| crystal | case | method | remark | result |
|---|---|---|---|---|
| bare W(110) surface | triethylaluminium adsorbed on a full inhibitor layer of butanethiol (bound by BuSH → C4H9S* + ½ H2; 6.1 per nm²), 1.48 nm² surface unit cell, gas-phase pressure of 10 Pa | transition-state theory on optB88-vdW//r²SCAN+rVV10 | not checked against measurements; with estimated vibrations | log10 of the fractional coverage of physisorbed or chemisorbed intact molecules in equilibrium with the gas at 250 °C, not counting reactions -7.7 |
| methylated amorphous SiO2 (a model of SiOCH), with 2.8 Si-CH3 and 1.4 OH per nm² | reaction O-[C3H9Si]* + AlHMe2 → O-AlHMe* + [C3H9Si]Me (AlHMe2 = hydridodimethylaluminium) at a full inhibitor layer of (dimethylamino)trimethylsilane (bound by SiMe3(NMe2) + H* → SiC3H9* + C2H7N; 0.7 per nm²), 1.45 nm² cell, gas at 10 Pa | transition-state theory on ωB97M-V//r²SCAN+rVV10 | not checked against measurements; one patch of a glass that a learned potential made; the slab may have a lower form; with estimated vibrations | log10[k(250 °C)/s⁻¹] for the adsorbed precursor state reacting -1.7 |
| a-HfO2 with a surface OH coverage of 6.7 per nm² | reaction Hf(NMe2)4 → HfC8H24N4(H)* (in which the surface's O-H bond parts, with what it took from the surface in brackets; Hf(NMe2)4 = tetrakis(dimethylamido)hafnium) at a full inhibitor layer of butyltrihydroxysilane (bound by Si(nBu)(OH)3 + OH* → SiC4H11O3* + H2O; 4.2 per nm²), surface cell area 1.19 nm² | r²SCAN+rVV10 | not checked against measurements; one patch of a glass that a learned potential made; the reference layer relaxed to a lower form | adsorbed-product state energy with respect to the isolated reactants -1.16 eV |
| bare Ru(0001) surface | reaction Rh(acac)3 → Rh(acac)2* + acac* (Rh(acac)3 = tris(acetylacetonato)rhodium), 1.57 nm² surface unit cell, gas-phase pressure of 10 Pa | transition-state theory on r²SCAN+rVV10 | this method missed its lab check on sticking probabilities; crowded by its periodic images; from a constrained structure, not a true saddle; the adsorbed molecule has a nearly broken bond; the product can fall back, so it assumes a further step that takes 1 s; with estimated vibrations | log10 of the site-normalised net rate (s⁻¹) at 150 °C, parallel reactions not considered 0.0; log10 of the site-normalised net rate (s⁻¹) at 250 °C, parallel reactions not considered 0.4; log10 of the site-normalised net rate (s⁻¹) at 350 °C, parallel reactions not considered 0.5; log10 of the site-normalised net rate (s⁻¹) at 450 °C, parallel reactions not considered 0.5 |
| bare c-TaN(100) (distorted) | reaction Hf(NEtMe)4 → C12H31HfN4* + H* (by C-H scission, with the H going to the surface's N; Hf(NEtMe)4 = tetrakis(ethylmethylamido)hafnium), surface cell area 1.54 nm² | r²SCAN+rVV10 | a structure isn't fully relaxed; the ideal slab's distortion is peculiar to this cell | Bader charge of the reacting Ta atom at the transition state 1.75 e; Bader charge of the reacting N atom at the transition state -1.61 e; Bader charge of the reacting C atom at the transition state -0.38 e; Bader charge of the reacting H atom at the transition state 0.34 e |
| TiN(111), with a full layer of F in the places of the next N versus amorphous SiO2 with 4.1 OH per nm² | initial uptake of MoOCl4 with no inhibitor, 10 Pa precursor partial pressure | transition-state theory on rev-vdW-DF2//r²SCAN+rVV10 (no better than guessing on published processes) | this method missed its lab check on sticking probabilities; first steps on ideal surfaces, not a film's selectivity; one patch of a glass that a learned potential made; the slab has a lower form; this approach missed its lab check on selectivity | log10 of the uptake rate on F-covered TiN over that on SiO2 (250 °C) -2.7; log10 of the uptake rate on F-covered TiN over that on SiO2 (400 °C) -2.4 |
| bare Co(0001) surface | Co(CO)3(NO) adsorbed, surface cell area 0.84 nm² | transition-state theory on optB88-vdW//r²SCAN+rVV10 | not checked against measurements | activation energy for molecular desorption from the Arrhenius equation at 250 °C 2.50 eV; decadic logarithm of the molecular desorption rate constant in s⁻¹ at 150 °C -11.2; decadic logarithm of the molecular desorption rate constant in s⁻¹ at 250 °C -5.5; decadic logarithm of the molecular desorption rate constant in s⁻¹ at 350 °C -1.6; decadic logarithm of the molecular desorption rate constant in s⁻¹ at 450 °C 1.1 |
| pristine TiN(100) | dicobalt hexacarbonyl tert-butylacetylene adsorbed on a full inhibitor layer of aniline (bound by aniline → C6H6N* + ½ H2; 4.5 per nm²), less one molecule per cell,, surface cell area 1.78 nm² | transition-state theory on r²SCAN+rVV10 | not checked against measurements; with estimated vibrations | activation energy for molecular desorption from the Arrhenius equation at 250 °C 0.75 eV; log10 of the pre-exponential factor for molecular desorption in s⁻¹ at 250 °C 18.9; decadic logarithm of the molecular desorption rate constant in s⁻¹ at 150 °C 10.0; decadic logarithm of the molecular desorption rate constant in s⁻¹ at 250 °C 11.7; decadic logarithm of the molecular desorption rate constant in s⁻¹ at 350 °C 12.8 |
| bare Mo(110) surface | reaction [C4H10O3P]* + Mo(PhEt)2 → [C4H10O3P]Mo(PhEt)* + PhEt (Mo(PhEt)2 = bis(ethylbenzene)molybdenum) at a full inhibitor layer of butylphosphonic acid (bound by BuPO3H2 → PC4H10O3* + ½ H2; 5.9 per nm²), less one molecule per cell,, 1.54 nm² surface unit cell, gas-phase pressure of 10 Pa | transition-state theory on rev-vdW-DF2//r²SCAN+rVV10 | not checked against measurements; from a constrained structure, not a true saddle; its electronic state is in doubt; the reference layer relaxed to a lower form; with estimated vibrations | log10[k(250 °C)/s⁻¹] for the adsorbed precursor state reacting -38.7 |
| clean p(2×2)-reconstructed Si0.5Ge0.5(100) surface with asymmetric dimers | reaction Si3H8 → Si2H5* + SiH3*, surface cell area 1.22 nm² | r²SCAN+rVV10 | one random arrangement of the alloy | Si–Ge separation at the saddle point for the bond that forms 2.55 Å; Si-Si separation at the saddle point (bond formed in the reaction) 2.62 Å; Si-Si distance at the transition state, for a bond that the reaction breaks 2.48 Å; lower bound on the imaginary frequency of the transition state 143 cm⁻¹ |
| bare Cu(111) surface | reaction [C6H6N]* + Si(NCO)4 → NCO* + [C6H6N]Si(NCO)3 at a full inhibitor layer of aniline (bound by aniline → C6H6N* + ½ H2; 5.4 per nm²), 1.48 nm² surface unit cell, gas-phase pressure of 10 Pa | transition-state theory on rev-vdW-DF2//r²SCAN+rVV10 | not checked against measurements; a higher saddle may lie on the way; a surface atom is drawn up, over an unknown barrier; an unconfirmed saddle; with estimated vibrations | Arrhenius activation energy referenced to the adsorbed state at 250 °C 1.91 eV; log10[k(250 °C)/s⁻¹] for the adsorbed precursor state reacting -6.6; base-10 logarithm of the reverse rate coefficient in s⁻¹ at 250 °C 4.2; log10 of the reaction probability at 250 °C -21.8 |
| amorphous Al2O3 with 7.2 OH per nm² | reaction O-H* + HfCl4 → O-HfCl3* + HCl at a full inhibitor layer of bis(dimethylamino)dimethylsilane (bound by SiMe2(NMe2)2 + H* → SiC4H12N* + C2H7N; 1.8 per nm²), 1.11 nm² cell, gas at 10 Pa | transition-state theory on HSE06-D3(BJ)//r²SCAN+rVV10 | not checked against measurements; a lower path may exist; from a constrained structure, not a true saddle; one patch of a glass that a learned potential made; the slab has a lower form; the top may be a constrained point on the way into the layer; with estimated vibrations | log10[k(250 °C)/s⁻¹] for the adsorbed precursor state reacting 1.1 |